tetragonal SrSnO<sub>3</sub> (I4/mcm), N incorporated on the O sublattice, site at 0 0 0.25, multiplicity 4, Wyckoff letter a by r2SCAN with HSE06 band edges => (0/−1) defect level below the bottom of the conduction band 1.16 eV
Bi<sub>4</sub>O<sub>7</sub>(110) surface (P-1), Bi-terminated, with O beneath, from the bulk band edges by DFT-r2SCAN => E<sub>vac</sub> − E<sub>CBM</sub> 3.61 eV